Simulation summary

Q: What does DFT-r2SCAN give for the recoil ejection of HfF from the surface of rearranged amorphous HfO2 with F (outward normal kick, whole HfF moiety with shared ligands, anchored by 4 Hf-O, 2 Hf-F and 1 F-Hf bonds, Hf 3.49 Å below the highest atom, 1.19 nm² cell, 0 K) (remark: a learned potential made the glass)?
A: The mean length of its Hf-O bonds to the surface (before the kick) is 2.10 Å, the mean length of its Hf-F bonds to the surface (before the kick) is 2.25 Å, the length of its F-Hf bond to the surface (before the kick) is 2.11 Å, the Hf-F bond length within the group (before the kick) is 2.08 Å, the total Bader charge of the group (before the kick) is 1.96 e and the Bader charge of the kicked Hf (before the kick) is 2.69 e.